First-principles data

Pb3HfZrTiO9 in Cm
functional: r²SCANh
remark: doubtful: it includes the strain energy of another functional's geometry
energy of mixing from Pb3Zr2TiO9 and Pb3Hf2TiO9 in the Cm structure: 0.466 meV/atom